compound	symmetry	case	functional	remark	result
Cu2CdSnS2Te2	Fmm2	-	DFT-r2SCAN	-	average volume per atom 25.5 Å3/atom
alpha-germanium nitride	-	+3.6% biaxial strain in the (11-20) plane, other dimensions held	DFT (LDA)	-	calculated smallest direct gap 1.698 eV
tetragonal yttrium dicarbide	-	+2% uniaxial strain along [110], other dimensions held	N12	without LO-TO splitting	maximum zone-center phonon frequency (no LO-TO splitting) 1715 cm^-1
CaZnLaAg	P4mm	-	DFT-r2SCAN	-	D_calc 5.635 g cm⁻³; mean nearest-neighbor separation 3.207 Å; unit cell dimension a 3.702 Å; c 7.574 Å; Zn-site bond length averaged over the 14 nearest neighbours 3.434 Å